Computed values

amorphous InGaZnO4 of low density (5.53 g/cm³), O atom (bonded to 3 In and 1 Zn at 2.07 to 2.32 Å), defect-free, quenched sample 1 by LAK on r2SCAN geometries (remark: such values missed their lab check; a learned potential made the glass) => C_Q (e²qQ/h) of ¹⁷O 2.73 MHz